Simulation summary

Formula & Space group & Case & Method & Result & observed \\
\hline
monoclinic BaBiO(BO$_{3}$) & C2/m, No. 12 & at T = 300 K & DFT (r2SCAN) & a-axis lattice thermal conductivity 0.92 W m-1 K-1; b-direction phonon thermal conductivity k$_{ph}$ 3.3 W m-1 K-1; κ$_{L}$ along c 1.3 W m-1 K-1 & - \\
rhombohedral ordered Ba$_{0.5}$Sr$_{0.5}$S & R$\bar{3}$m, No. 166 & at T = 600 K & r2SCAN+rVV10 & phonon thermal conductivity 2.8 W m-1 K-1; phonon thermal conductivity of the isotopically pure crystal 2.9 W m-1 K-1; lattice thermal conductivity κ$_{L}$ for 100 nm grains 2.0 W m-1 K-1; lattice thermal diffusivity 2.1 mm²/s; heat capacity at constant volume (C$_{v}$) 1.37 MJ/(m³ K); heat-capacity-weighted relative anharmonic linewidth (% of phonon frequency) 3.9 & - \\
Sr2GaGeN & P21/m & at 300 K & DFT (r2SCAN) & a-axis lattice thermal conductivity 3.4 W m-1 K-1; b-direction phonon thermal conductivity k$_{ph}$ 5.5 W m-1 K-1; κ$_{L}$ along c 2.5 W m-1 K-1 & - \\
rhombohedral CoSn(BO$_{3}$)$_{2}$ & R$\bar{3}$, No. 148 & at T = 300 K & r2SCAN+U & a-axis lattice thermal conductivity 16 W m-1 K-1; b-direction phonon thermal conductivity k$_{ph}$ 16 W m-1 K-1; κ$_{L}$ along c 13 W m-1 K-1 & - \\
Sr2Ca(BO3)2 & C2/m & at 300 K & DFT (r2SCAN) & phonon thermal conductivity 3.0 W m-1 K-1; phonon thermal conductivity of the isotopically pure crystal 3.1 W m-1 K-1; lattice thermal conductivity κ$_{L}$ for 100 nm grains 2.4 W m-1 K-1; lattice thermal diffusivity 1.3 mm²/s; heat capacity at constant volume (C$_{v}$) 2.29 MJ/(m³ K); heat-capacity-weighted relative anharmonic linewidth (% of phonon frequency) 3.1 & - \\
cotunnite HfO2 & Pnma & at 300 K & DFT (r2SCAN) & a-axis lattice thermal conductivity 8.0 W m-1 K-1; b-direction phonon thermal conductivity k$_{ph}$ 8.8 W m-1 K-1; κ$_{L}$ along c 6.2 W m-1 K-1 & HfO2 (phase not stated): thermal conductivity = 1.7 W/(m K) (298 K, typical insulator ceramic, specific gravity 9.0), thermal conductivity = 1.67 W/(m K) (311 K) \\
rhombohedral MgFe$_{2}$PdO$_{6}$ & R3, No. 146 & at T = 300 K & r2SCAN+U & a-axis lattice thermal conductivity 13 W m-1 K-1; b-direction phonon thermal conductivity k$_{ph}$ 13 W m-1 K-1; κ$_{L}$ along c 15 W m-1 K-1 & - \\
Ta2Pt3S8 & Pbam & at 300 K & DFT (r2SCAN) & a-axis lattice thermal conductivity 4.6 W m-1 K-1; b-direction phonon thermal conductivity k$_{ph}$ 3.2 W m-1 K-1; κ$_{L}$ along c 39 W m-1 K-1 & - \\
rhombohedral AlIrF$_{6}$ & R$\bar{3}$, No. 148 & at T = 300 K & DFT (r2SCAN) & phonon thermal conductivity 19 W m-1 K-1; phonon thermal conductivity of the isotopically pure crystal 19 W m-1 K-1; lattice thermal conductivity κ$_{L}$ for 100 nm grains 11 W m-1 K-1; lattice thermal diffusivity 6.6 mm²/s; heat capacity at constant volume (C$_{v}$) 2.83 MJ/(m³ K); heat-capacity-weighted relative anharmonic linewidth (% of phonon frequency) 1.4 & - \\
orthorhombic lutetium orthoaluminate & Pnma, No. 62 & at T = 300 K & DFT (r2SCAN) & a-axis lattice thermal conductivity 10 W m-1 K-1; b-direction phonon thermal conductivity k$_{ph}$ 12 W m-1 K-1; κ$_{L}$ along c 12 W m-1 K-1 & thermal conductivity = 11 W/(m K) (perovskite, single crystal, 298 K, undoped, approximate average of literature data), thermal conductivity = 11 W/(m K) (perovskite, single crystal, undoped, approximate literature average) \\
orthorhombic calcium dioxide & Pna2$_{1}$, No. 33 & at T = 300 K & DFT (r2SCAN) & phonon thermal conductivity 7.8 W m-1 K-1; phonon thermal conductivity of the isotopically pure crystal 7.9 W m-1 K-1; lattice thermal conductivity κ$_{L}$ for 100 nm grains 6.0 W m-1 K-1; lattice thermal diffusivity 2.9 mm²/s; heat capacity at constant volume (C$_{v}$) 2.68 MJ/(m³ K); heat-capacity-weighted relative anharmonic linewidth (% of phonon frequency) 1.4 & - \\
monoclinic erbium orthotantalate & P2/c, No. 13 & at T = 600 K & DFT (r2SCAN) & phonon thermal conductivity 3.4 W m-1 K-1; phonon thermal conductivity of the isotopically pure crystal 3.4 W m-1 K-1; lattice thermal conductivity κ$_{L}$ for 100 nm grains 2.9 W m-1 K-1; lattice thermal diffusivity 1.1 mm²/s; heat capacity at constant volume (C$_{v}$) 3.19 MJ/(m³ K); heat-capacity-weighted relative anharmonic linewidth (% of phonon frequency) 4.4 & - \\
monoclinic YInBr$_{6}$ & C2, No. 5 & at T = 300 K & r2SCAN+rVV10 & phonon thermal conductivity 0.79 W m-1 K-1; phonon thermal conductivity of the isotopically pure crystal 0.79 W m-1 K-1; lattice thermal conductivity κ$_{L}$ for 100 nm grains 0.65 W m-1 K-1; lattice thermal diffusivity 0.64 mm²/s; heat capacity at constant volume (C$_{v}$) 1.23 MJ/(m³ K); heat-capacity-weighted relative anharmonic linewidth (% of phonon frequency) 3.3 & - \\
RbCuMnTe2 & I-4m2 & at 300 K & r2SCAN+rVV10 & a-axis lattice thermal conductivity 1.4 W m-1 K-1; b-direction phonon thermal conductivity k$_{ph}$ 1.4 W m-1 K-1; κ$_{L}$ along c 0.70 W m-1 K-1 & - \\
scheelite-type neodymium orthoarsenate & - & at T = 300 K & DFT (r2SCAN) & phonon thermal conductivity 8.6 W m-1 K-1; phonon thermal conductivity of the isotopically pure crystal 8.7 W m-1 K-1; lattice thermal conductivity κ$_{L}$ for 100 nm grains 5.5 W m-1 K-1; lattice thermal diffusivity 3.6 mm²/s; heat capacity at constant volume (C$_{v}$) 2.41 MJ/(m³ K); heat-capacity-weighted relative anharmonic linewidth (% of phonon frequency) 1.2 & - \\
orthorhombic BaVN$_{2}$ & Cmce, No. 64 & at T = 300 K & DFT (r2SCAN) & phonon thermal conductivity 3.5 W m-1 K-1; phonon thermal conductivity of the isotopically pure crystal 3.5 W m-1 K-1; lattice thermal conductivity κ$_{L}$ for 100 nm grains 2.8 W m-1 K-1; lattice thermal diffusivity 1.8 mm²/s; heat capacity at constant volume (C$_{v}$) 1.95 MJ/(m³ K); heat-capacity-weighted relative anharmonic linewidth (% of phonon frequency) 2.0 & - \\
tetragonal Zr$_{3}$GeO$_{8}$ & I$\bar{4}$2m, No. 121 & at T = 600 K & DFT (r2SCAN) & phonon thermal conductivity 2.6 W m-1 K-1; phonon thermal conductivity of the isotopically pure crystal 2.7 W m-1 K-1; lattice thermal conductivity κ$_{L}$ for 100 nm grains 2.5 W m-1 K-1; lattice thermal diffusivity 0.77 mm²/s; heat capacity at constant volume (C$_{v}$) 3.45 MJ/(m³ K); heat-capacity-weighted relative anharmonic linewidth (% of phonon frequency) 4.9 & - \\
rhombohedral ScNbNi$_{2}$Sn$_{2}$ & R3m, No. 160 & at T = 300 K & DFT (r2SCAN) & a-axis lattice thermal conductivity 12 W m-1 K-1; b-direction phonon thermal conductivity k$_{ph}$ 12 W m-1 K-1; κ$_{L}$ along c 10 W m-1 K-1 & - \\
cubic Ca$_{8}$N$_{4}$S & F$\bar{4}$3m, No. 216 & at T = 300 K & DFT (r2SCAN) & phonon thermal conductivity 3.6 W m-1 K-1; phonon thermal conductivity of the isotopically pure crystal 3.6 W m-1 K-1; lattice thermal conductivity κ$_{L}$ for 100 nm grains 2.5 W m-1 K-1; lattice thermal diffusivity 2.2 mm²/s; heat capacity at constant volume (C$_{v}$) 1.62 MJ/(m³ K); heat-capacity-weighted relative anharmonic linewidth (% of phonon frequency) 3.3 & - \\
tetragonal Y$_{2}$Pd$_{2}$O$_{5}$ & P4$_{2}$/m, No. 84 & at T = 600 K & DFT (r2SCAN) & phonon thermal conductivity 3.6 W m-1 K-1; phonon thermal conductivity of the isotopically pure crystal 3.6 W m-1 K-1; lattice thermal conductivity κ$_{L}$ for 100 nm grains 2.9 W m-1 K-1; lattice thermal diffusivity 1.2 mm²/s; heat capacity at constant volume (C$_{v}$) 3.12 MJ/(m³ K); heat-capacity-weighted relative anharmonic linewidth (% of phonon frequency) 3.8 & - \\
double perovskite strontium zinc tungstate & P2$_{1}$/c, No. 14 & at T = 600 K & DFT (r2SCAN) & a-axis lattice thermal conductivity 1.8 W m-1 K-1; b-direction phonon thermal conductivity k$_{ph}$ 1.7 W m-1 K-1; κ$_{L}$ along c 1.7 W m-1 K-1 & - \\
rhombohedral InHf$_{3}$F$_{15}$ & R$\bar{3}$c, No. 167 & at T = 300 K & DFT (r2SCAN) & phonon thermal conductivity 2.9 W m-1 K-1; phonon thermal conductivity of the isotopically pure crystal 2.9 W m-1 K-1; lattice thermal conductivity κ$_{L}$ for 100 nm grains 2.5 W m-1 K-1; lattice thermal diffusivity 1.0 mm²/s; heat capacity at constant volume (C$_{v}$) 2.81 MJ/(m³ K); heat-capacity-weighted relative anharmonic linewidth (% of phonon frequency) 3.4 & - \\
TlTbTe2 & R-3m & at 300 K & r2SCAN+rVV10 & phonon thermal conductivity 1.3 W m-1 K-1; phonon thermal conductivity of the isotopically pure crystal 1.3 W m-1 K-1; lattice thermal conductivity κ$_{L}$ for 100 nm grains 0.99 W m-1 K-1; lattice thermal diffusivity 1.1 mm²/s; heat capacity at constant volume (C$_{v}$) 1.19 MJ/(m³ K); heat-capacity-weighted relative anharmonic linewidth (% of phonon frequency) 3.2 & - \\
monoclinic Ga$_{2}$Al$_{2}$GeO$_{8}$ & C2/m, No. 12 & at T = 600 K & DFT (r2SCAN) & phonon thermal conductivity 7.9 W m-1 K-1; phonon thermal conductivity of the isotopically pure crystal 7.9 W m-1 K-1; lattice thermal conductivity κ$_{L}$ for 100 nm grains 5.8 W m-1 K-1; lattice thermal diffusivity 2.2 mm²/s; heat capacity at constant volume (C$_{v}$) 3.54 MJ/(m³ K); heat-capacity-weighted relative anharmonic linewidth (% of phonon frequency) 3.0 & - \\